underdense amorphous InGaZnO$_4$ of density 4.75 g/cm³, O atom (neighbours In at 2.14 Å (which has 5 O), In at 2.16 Å (5 O), In at 2.18 Å (5 O), Zn at 2.29 Å (4 O)), defect-free, quenched sample 3, rearranged to a lower form, 1 eV broadening, energy scale calibrated to ZnO's measured peak / r²SCAN with a full core hole (remark: not checked against measurements; a learned potential made the glass) / peak cross-section of the O K-edge absorption (1st of 3 peaks) 1.06 Mb / peak cross-section of the O K-edge absorption (2nd of 3 peaks) 0.71 Mb / peak cross-section of the O K-edge absorption (3rd of 3 peaks) 0.40 Mb